Task: estimate the r2SCAN result for the (100) surface of BaAl₂Te₄ (I422) (slab thickness = 16.9 Å) (remark: doubtful: it includes the strain energy of another functional's geometry).
Answer: surface energy 0.2 J/m2

Q: What does r2SCAN give for the (100) surface of TiMoC (I4̄m2) (slab thickness = 8.5 Å)?
A: The mean distance to the nearest neighbour is 2.041 Å, the distance between the film's outermost nuclei is 6.640 Å and the shortest distance between two atoms is 1.986 Å.

Q: What does PBE give for In2Ga2AlSb2As3 (Cm)?
A: The density is 5.053 g/cm³, the mean distance to the nearest neighbour is 2.566 Å, the lattice constant a is 14.31 Å, the lattice constant b is 4.320 Å, the lattice constant c is 10.54 Å and the β of the conventional cell is 119.3 °.

Task: estimate the Stillinger-Weber (force field) result for Cd₂Zn₄S₃Te₂Se (Cm).
Answer: volume 25 Å³/atom

Q: What does HSE06 give for CoSbS (P2₁3)?
A: The computed smallest direct gap is 1.620 eV.
Experimentally, CoSbS (Pbca) has a band gap of 0.69 eV (thermal gap from high-temperature resistivity, Arrhenius fit of resistivity).

Task: estimate the LDA result for the (101̄1) surface of PtCu (R3̄m) (slab thickness = 9.2 Å).
Answer: density of states within about 0.2 eV of the Fermi level 0.758 states/eV per atom

Task: estimate the PBE+D3 result for N-site S (SN) in InAlN₂ (R3̄m) (1 of 14 replaced).
Answer: computed widest gap near the Fermi level 1.236 eV and computed gap between filled and empty levels 0.000 eV
When Al0.5In0.5N (alloy, wurtzite, P63mc) is measured, the optical gap is 2.56 eV (film, sputtered on sapphire, degenerate n-type 10^20-10^21 cm-3, Burstein-Moss shifted).

Q: What does PBE give for a neutral Ti interstitial (Tiᵢ) in Ti₃MoN₂ (Imm2) (in-plane biaxial strain of -3%, (001)-oriented ({001} in the tetragonal setting), supercell size 30 atoms, elemental reference states)?
A: The defect formation energy is 3.0 eV.

Q: What does r2SCAN give for HfAl₄NbC₆ (C2/m) (remark: doubtful: it includes the strain energy of another functional's geometry)?
A: The energy of formation is 0.0 eV/atom.

Task: estimate the PBE result for a thin (110)-oriented layer of HfCoSi (slab thickness of about 8 Å, indexed in the ordered cell, Co atoms nearest the surface replaced with Ni).
Answer: mean distance to the nearest neighbour 2.394 Å, height between the outermost atoms 6.129 Å and distance from a replaced site to the nearest atom of the rest of the film 2.383 Å

Task: estimate the HSE06 result for a sheet of Sn3GeS5Se3 (remark: doubtful: it includes the strain energy of another functional's geometry).
Answer: energy of mixing from Sn4S5Se3 and Ge4S5Se3 as such sheets 9.850 meV/atom

Task: estimate the PBE result for the (112̄0) surface of HfTiSi₂C₄ (P3m1) (slab thickness = 4.9 Å) (remark: doubtful: the gap is so narrow that the bands may be crossed or inverted).
Answer: computed band gap 0.1 eV

Q: What does PBEsol give for Ge-site Sb (SbGe) (10-fold site) in orthorhombic MoGe₂ (with 12.5% antimony)?
A: The density of states within about 0.4 eV of the Fermi level is 0.227 states/eV per atom.

Q: What does PBE+D3(BJ) give for a freestanding sheet of Fe₂SSe (P4mm) (1 monolayer) (remark: doubtful)?
A: The energy of formation is -0.3 eV/atom.

Task: estimate the r²SCAN+rVV10 result for Sn4SiGe3O16 (Imm2).
Answer: mean electron mass 0.25 m_e

Task: estimate the PBEsol result for the (100) surface of NaMgF₃ (Pnma) (slab thickness = 8.2 Å).
Answer: surface energy 0.7 J/m2